First-principles data

Crystal, Space group, System, Method, Remark, Result
amorphous SiO₂ with a surface OH concentration of 4.1 per nm², -, "reaction O-H* + O-SiMe2(NMe2)* → (O)2SiMe2* + HNMe2 (later ligand exchange; following O-H* + SiMe2(NMe2)2 → O-SiMe2(NMe2)* + HNMe2; the grafted Si is bonded to one O of the surface), 1.45 nm² surface cell", rev-vdW-DF2//r2SCAN+rVV10, r2SCAN+rVV10 missed its lab check on barriers; a lower path may exist; one patch of a glass that a learned potential made, "activation energy 0.80 eV; Ea,rev (from adsorbed products) 0.87 eV"
amorphous Al2O3 with 7.2 OH per nm², -, "MoO2Cl2 adsorbed on a full inhibitor layer of HCOOH (bound by HCOOH + OH* → CHO2* + H2O; 4.5 per nm²), 1.11 nm² cell, gas at 10 Pa", transition-state theory on optB88-vdW//r2SCAN+rVV10, not checked against measurements; one patch of a glass that a learned potential made; the slab has a lower form; with estimated vibrations, "log10 of the equilibrium fractional coverage by the intact molecule at 400 °C, ignoring reactions -5.9"
clean Si(100)-p(2×2) buckled-dimer surface after addition of 3.4 HF per nm², -, "recoil ejection of SiF from the surface, 8.667 eV center-of-mass recoil of SiF along the outward normal, with its Si atom 1.51 Å below the highest atom and 3 Si-Si bonds to the substrate, cell area 1.18 nm², T = 0 K, one trajectory", r2SCAN molecular dynamics, -, ΔE_pot at 100.3 fs 6.65 eV; ΔE_pot at 127.3 fs 6.84 eV; ΔE_pot at 158.8 fs 6.84 eV
cubic Al1 Zr3, Pm3̄m, off-center Cl on the Al site, RPBE, not checked against measurements, "formation energy relative to the most stable Cl site in the extreme Zr-rich limit, where a native defect has zero formation energy 0.00 eV; formation energy relative to the most stable Cl site in the extreme Al-rich limit, where a native defect has zero formation energy 1.00 eV; formation energy relative to the most stable Cl site, at the midpoint of the chemical potential range 0.22 eV"
N + Hg system (two neutral atoms in free space), -, "energy: CM frame, scattering: classical, potential: repulsive part, state: lowest found", scalar-relativistic LDA, not checked against measurements, transport cross section at 100 eV 2.95 Å²; transport cross section at 300 eV 1.79 Å²; transport cross section at 1000 eV 0.923 Å²; transport cross section at 3000 eV 0.439 Å²
hafnon (hafnium silicate), -, "Sb_{Hf}, each chemical potential set to the energy per atom of the pure element", HSE06, a hybrid suits this metal reservoir poorly; not checked against measurements, "formation energy for EF in the middle of the band gap 8.70 eV; most stable charge state with the Fermi level at midgap -1 e; formation energy (charge +1, Fermi level at VBM) 5.88 eV; formation energy (charge -1, Fermi level at VBM) 12.31 eV"
an O vacancy with added 2 H near the interface of amorphous HfO2 on amorphous InGa3Zn2O8, -, 2.5 Å into the amorphous InGa3Zn2O8 from interface 1, HISS, one site in one model; includes a wider rearrangement of the stack; a lower structure may be missing; not checked against measurements, "E_bind(2 H) referenced to free atoms, positive for binding, q = +2 for both initial and final states 5.99 eV"
hexagonal La2O3, P-3m1, "Si on O's site, on the 2d site with 4 La + 3 O neighbours at a mean 2.60 Å", r2SCAN with HSE06 band edges, an unsure finite-size correction, ZPL (e⁻ capture at q = +5) 2.66 eV; Franck–Condon shift for electron capture at charge +5 1.89 eV; full width at half maximum of the emission band at 300 K for electron capture at charge +5 0.75 eV
F guest atom in an interstitial hole of the asymmetric 70° (10 6̄ 4̄ 1)/(8 6̄ 2̄ 9̄) grain boundary of A3 (hcp) Ru, -, "site no. 2 of 79 in order of increasing energy from a machine-learning potential, 0.99 solutes per nm²", r²SCAN, not checked against measurements, segregation energy vs. lowest-energy bulk site in Ru (E_seg < 0: bound) -2.89 eV
[Cu(NO₃)(H₂O)₃](aq) ⇌ [Cu(NO₃)(OH)]⁻(aq) + 2 H₂O + H⁺(aq), -, "ligand, in any protonation state: nitrate", PBE0-D3(BJ)/SMD//B3LYP-D4 with no outer waters and a literature proton hydration energy, the same calculation in ωB97M-V/SMD missed its lab check; the method's mean absolute error on like measurements is 4.1 log units, pKa value at 25 °C 7.4
surface-bound AlClI₂ on aluminum-terminated Al₃Ta(110), -, -, rev-vdW-DF2, -, "shortest Al-Ta distance (adsorbate Al, surface Ta) 2.69 Å; shortest bond from adsorbate Al to surface Al 2.89 Å; shortest Cl-Al distance (adsorbate Cl, surface Al) 2.42 Å; shortest I-Al distance (adsorbate I, surface Al) 2.90 Å; d(Al–Cl) in the adsorbate 2.33 Å; longest intra-adsorbate Al-I bond length 2.70 Å"
aluminum arsenide, -, La_{Al}, DD-RSH-CAM, -, ZPL (e⁻ capture at q = +1) 1.74 eV; Franck–Condon shift for electron capture at charge +1 0.42 eV; mean energy of the phonons coupled to electron capture by a center of charge +1 23 meV; classical ΔEb for nonradiative electron capture at charge +1 1.02 eV; PL band maximum ħω_max for radiative capture of a CBM electron in charge state +1 1.31 eV; full width at half maximum of the emission band at 300 K for electron capture at charge +1 0.36 eV
a-InGaZnO₄, -, "Zn atom (bonded to 4 O; 3.75 Å from the defect) at an O vacancy holding one H (charge +1; as H on metal; the missing O was bonded to 2 Ga and 1 Zn; nearest metals Ga at 1.8 Å, Zn at 2.0 Å, Ga at 2.8 Å, In at 2.9 Å and In at 3.4 Å)", HSE06 on r2SCAN geometries, such values missed their lab check; a learned potential made the glass; includes a lasting rearrangement of the glass, ⁶⁷Zn NQCC (C_Q) 17.9 MHz
the reaction Rh(EtCp)(cod)* → Rh(cod)* + (EtCp)* on Rh(211), -, "cod: 1,5-cyclooctadiene", RPBE//rev-vdW-DF2, "the barrier may be far too high, as the path may not begin at the reactant's lowest pose; the reactant is unbound in this method, so this means little", reaction barrier measured from the adsorbed reactant 0.39 eV
gas-phase ligand-exchange reaction GaF₃ + Si₂H₆ → GaHF₂ + SiH₃SiH₂F, -, -, ωB97X-D3(BJ), -, "first reactant's reacting Ga–F bond length 1.73 Å; Mayer bond order of the reacting Ga-F bond in the first reactant 1.06; q(Ga) (Hirshfeld, reactant 1) 0.83 e; Si–H bond length (reacting bond, second reactant) 1.49 Å; Mayer bond order in reactant 2 of the Si–H bond involved in the reaction 0.95; q_Hirshfeld(Si) at the reaction site in reactant 2 0.2 e"
an isolated pair of neutral Kr and Sb atoms, -, "lowest electronic state found, spin-unrestricted", scalar-relativistic MP2, unlike r2SCAN's, number of spin-up minus spin-down electrons with the atoms 0.4 Å apart 1; number of spin-up minus spin-down electrons with the atoms 0.5 Å apart 3; number of spin-up minus spin-down electrons with the atoms 0.7 Å apart 1